DFT results

HSEsol predicts that zeta phase Zn13Fe has a calculated bandgap energy of 0.00 eV. DFT-LDA predicts that Hg3MgSe2Te2 in #156 has a calculated bandgap energy of 0.00 eV.